First-principles data

| formula | symmetry | system | method | remark | highest zone-center phonon [cm⁻¹] |
|---|---|---|---|---|---|
| Bi3S3O2 | I4/mmm | +1.5% strain applied along the [100] axis | PET-OMAD-S+D3(BJ) (machine-learned potential) | without LO-TO splitting | 526 |